Calculated properties

crystal, system, functional, remark, Bader net charge on the adsorbed molecule or its fragments [e], adsorption-induced vacuum level shift [eV]
NF3 on aminated monoclinic HfO2(001) bearing 3.8 nm⁻² bridging NH2 and 3.8 nm⁻² bridging OH, "not dissociated, surface concentration 0.95E14 cm-2", r2SCAN+rVV10, "the surface is metastable, as it has a lower form; at best metastable, as a reacted form is lower in r2SCAN+rVV10", -0.03, -0.07